Computed values

Compound	System	Functional	Remark	Activation barrier from the separately adsorbed reactants [eV]
the reaction Mo(acac)2* + H* → Mo(acac)* + Hacac* on Mo(110)	Hacac: acetylacetone (enol), acac: acetylacetonate	RPBE//rev-vdW-DF2	a lower path, on which other bonds change too, may exist; only an estimate, as no saddle converged	2.62
the reaction CH2CH* + O* → C2H2* + OH* on Ir(211)	-	r2SCAN+rVV10//rev-vdW-DF2	the same calculation in rev-vdW-DF2 missed its lab check	2.02
reaction of adsorbed cyclo[C(CH2CH3)(O)CHCHCHCHCH] with adsorbed O to adsorbed cyclo[C(CH2CH3)(O)CHCCHCHCH] and OH on Ru(0001)	-	rev-vdW-DF2	this method missed its lab check	1.71
hfac* + CH3OH* → Hhfac* + CH3O* on Rh(211)	Hhfac: hexafluoroacetylacetone (enol), hfac: hexafluoroacetylacetonate	r2SCAN+rVV10//rev-vdW-DF2	the same calculation in rev-vdW-DF2 missed its lab check; the slab's lower magnetic state isn't used	0.42